PBEsol run on InGa2As3 [C2221] finished: ΔHf = -0.3 eV/atom
HSE06 run on Ir3InAl2 [P4/mmm, No. 123], (110) surface plane, thickness t = 6.3 Å finished: calculated energy band gap = 0.0 eV
r2SCAN run on K3CrO8 [I-42m, No. 121], neutral interstitial Li atom (Li_{i}), 24-atom supercell finished: largest displacement magnitude among host-lattice atoms = 0.704 Å
r2SCAN run on Cd2HgSSe2 [P3m1, No. 156], (11-20) surface plane, thickness t = 10.6 Å finished: calculated energy band gap = 1.3 eV
HISS run on MgScCo4B4 [P4/mmm, No. 123], neutral missing Sc atom (VSc), 40-atom supercell finished: near-Fermi-level density of states (DOS, window half-width ≈ 0.4 eV) = 0.200 states/eV per atom
PBEsol run on Ti5Co4Al [P4/mmm, No. 123], (110) surface plane, thickness t = 8.1 Å finished: near-Fermi-level density of states (DOS, window half-width ≈ 0.2 eV) = 0.872 states/eV per atom, max. atomic spin moment ms = 0.000 μB
LDA run on Pd2AuSi4 [R-3m, No. 166], (10-11) surface plane, thickness t = 10.0 Å finished: near-Fermi-level density of states (DOS, window half-width ≈ 0.2 eV) = 0.327 states/eV per atom
PBEsol+DMFT run on La6Ni4N6Sb3P [Amm2] finished: largest persistent d-electron local moment in the paramagnet = 0.019 μB, maximum equal-time d-shell moment = 0.685 μB, quasiparticle mass enhancement factor m*/mb = 1.013